- trigonal Cs$_{2}$MnF$_{6}$ (No. 164): mBEEF magnetic moment 0.33 μ_B/atom